compound; symmetry; case; functional; remark; binding energy to the dislocation (positive = attractive) for a mid-gap Fermi level, charge state 0 at the core and +2 in the bulk [eV]; binding energy to the dislocation in charge state +2 (positive = attractive) [eV]
silicon; Fd-3m; positive (interstitial-type) Frank partial with an Mg interstitial, Burgers vector 1/3⟨111⟩, line along ⟨110⟩, fault plane (111), core structure: 5/7 ring, with every atom fourfold, one defect per 15.4 Å of line; HSE06 on r²SCAN geometries; the same calculation in r2SCAN missed its lab check; 0.78; 0.74